Computed values

MgGa5O8 (P4332) was studied in r2SCAN meta-GGA, where its heat of formation equals -2.09 eV/atom.

Within r2SCAN+rVV10, (NO)(PF6) (P21) is found to have a heat of formation of -2.14 eV/atom.

Within r2SCAN meta-GGA, Mn<sub>6</sub>Sc<sub>2</sub>S<sub>9</sub> (P-31m) is found to have a heat of formation of -1.39 eV/atom.

Within r2SCAN meta-GGA, BaGd2O4 (Pnma) is found to have a heat of formation of -3.48 eV/atom.

SnGe<sub>2</sub>O<sub>6</sub> (P4<sub>2</sub>/mnm) was studied in r2SCAN meta-GGA, where its heat of formation equals -1.80 eV/atom.

Sr2RhO4 (I41/acd) was studied in r2SCAN meta-GGA, where its heat of formation equals -2.22 eV/atom.

Experiment gives Bi2Se3 (R-3m) a formation enthalpy of -145.5 kJ/mol, or -0.3016 eV/atom (298.15 K, selected average of experimental determinations). Within HSE06+D3, Bi<sub>2</sub>Se<sub>3</sub> (P-3m1) is found to have a heat of formation of -0.41 eV/atom.

Within r2SCAN meta-GGA, LiNiRhSb (P4/nmm) is found to have a heat of formation of -0.42 eV/atom.

Within r2SCAN+rVV10, Au<sub>3</sub>NbTe<sub>4</sub> (P-43m) is found to have a heat of formation of -0.24 eV/atom.

Within r2SCAN meta-GGA, SrZnOTe (P6<sub>3</sub>mc) is found to have a heat of formation of -1.83 eV/atom.

ZnB₄N₄ (P3̄m1, #164) was studied in r2SCAN meta-GGA, where its heat of formation equals -1.21 eV/atom.

Tl3VO4 (P63) was studied in r2SCAN+rVV10, where its heat of formation equals -1.69 eV/atom.

Within r2SCAN meta-GGA, MoRe<sub>3</sub>B<sub>4</sub> (P3m1) is found to have a heat of formation of -0.30 eV/atom.

Within r2SCAN meta-GGA, Li8Mg4Hg3ZnP8 (P-4m2) is found to have a heat of formation of -0.65 eV/atom.

Within r2SCAN meta-GGA, MnIr2Se4 (C2/m) is found to have a heat of formation of -0.48 eV/atom.

TmTa<sub>5</sub>B<sub>12</sub> (R-3m) was studied in r2SCAN meta-GGA, where its heat of formation equals -0.74 eV/atom.

Pt<sub>2</sub>TiO<sub>6</sub> (P-31m) was studied in r2SCAN+U, where its heat of formation equals -1.49 eV/atom.

Within r2SCAN+rVV10, ZnIn<sub>3</sub>AsSe<sub>4</sub> (P1) is found to have a heat of formation of -0.65 eV/atom.

Co<sub>5</sub>Pt (R-3m) was studied in r2SCAN meta-GGA, where its heat of formation equals -0.04 eV/atom.

Within r2SCAN+rVV10, BiSiTe<sub>3</sub> (R-3) is found to have a heat of formation of -0.22 eV/atom.

Within vdW-DF3-opt2, Cs<sub>2</sub>LaS<sub>2</sub> (R-3m) is found to have a heat of formation of -1.56 eV/atom.

Within r2SCAN meta-GGA, CdGa<sub>2</sub>SiN<sub>4</sub> (R-3) is found to have a heat of formation of -0.40 eV/atom.

TlCuCdSiS<sub>4</sub> (P3<sub>1</sub>) was studied in r2SCAN meta-GGA, where its heat of formation equals -0.65 eV/atom.

Within r2SCAN+U, Fe<sub>2</sub>CrVO<sub>6</sub> (R3) is found to have a heat of formation of -2.06 eV/atom.

In the lab, VSi2 (hexagonal, P6222) shows a formation enthalpy of -125.6 kJ/mol, or -0.4339 eV/atom. Within DFT (PBEsol), VSi2 (I4/mmm) is found to have a heat of formation of -0.52 eV/atom.

NpNbO<sub>6</sub> (P-1) (spin polarization neglected) was studied in r2SCAN meta-GGA, where its heat of formation equals -2.67 eV/atom.

Within r2SCAN+rVV10, CaPbSe<sub>2</sub> (I4<sub>1</sub>/amd) is found to have a heat of formation of -1.49 eV/atom.

TaO2 (Fm-3m) was studied in r2SCAN meta-GGA, where its heat of formation equals -2.60 eV/atom.

SnSb<sub>4</sub>As<sub>3</sub> (Pm) was studied in r2SCAN meta-GGA, where its heat of formation equals 0.00 eV/atom.

MgAl<sub>4</sub> (P-3m1) was studied in r2SCAN+rVV10, where its heat of formation equals 0.05 eV/atom.

Within r2SCAN+U, TiGeVO6 (P-421m) is found to have a heat of formation of -2.54 eV/atom.

Si<sub>4</sub>C<sub>3</sub> (I2<sub>1</sub>3) was studied in r2SCANh, where its heat of formation equals 0.07 eV/atom.